First-principles data

We ran HSE06 on interstitial cobalt (Co_i) in α-aluminum oxide (charge +2, spin 3/2, about Ci symmetry, nucleus: Al with 6 O at 1.83 to 2.03 Å, 3.7 Å from the atom with the most spin, mean of 2 alike) (remark: the isotropic part lacks core polarization) and found that its isotropic ²⁷Al HFCC is 1.07 MHz and its ²⁷Al anisotropic hyperfine constant b (A∥ = a + 2b) is 0.48 MHz.
When C on N's site next to Sc on Al's site in wurtzite AlN in P63mc (charge 0, spin 1/2, about C3v symmetry, nucleus: Al with 4 N at 1.88 to 1.89 Å, 4.24 Å from the atom with the most spin, mean of 6 alike) is calculated with HSE06 (remark: the isotropic part lacks core polarization), the isotropic ²⁷Al HFCC is 0.55 MHz and the ²⁷Al anisotropic hyperfine constant b (A∥ = a + 2b) is 0.47 MHz.